{"formula": "V_O near the orthorhombic HfO2(100)/amorphous SiO2 interface", "case": "orthorhombic HfO2, 5.7 Å from interface 2, Hf CN = 3", "xc": "r2SCAN meta-GGA", "remark": "one site in one model; the same calculation in HSE06 missed its lab check", "ε(+1/0) − E_VBM (orthorhombic HfO2) [eV]": 3.33, "ε(0/-2) − E_VBM (orthorhombic HfO2) [eV]": 4.47}